DFT results

When MgCd₂AsClI₂ (space group Pm, No. 6) is calculated with DFT (r2SCAN), the mass density is 4.180 g/cm³, the average nearest-neighbor distance is 2.622 Å, the lattice parameter a is 7.416 Å, the lattice constant b is 4.410 Å, the unit-cell parameter c is 7.452 Å and the β angle of the conventional unit cell is 91.44 degrees.
We ran OFR2 on Ta$_{2}$TiWSi$_{4}$ (space group Pmm2) and found that its enthalpy of formation is -0.23 eV per atom.